IrNbSe4 (Cm, No. 8), Ir-193 Moessbauer spectrometry by r2SCAN+rVV10 -> isomer shift against Ir metal (Ir) -0.59 mm/s
SnPtSm (Pnma, No. 62) by r²SCAN -> elastic constant (C44) 56.5 GPa, elastic constant (C55) 45.1 GPa, elastic constant (C66) 43.5 GPa
CdIn2SnBr6 (P4mm) by r2SCAN+rVV10 -> field gradient Vzz (Sn) -6.30 ×10²¹ V/m², field gradient's asymmetry (Sn) 0.00
ReBa2RbN4 (P2_1, No. 4) by r²SCAN -> volume 21 Å³/atom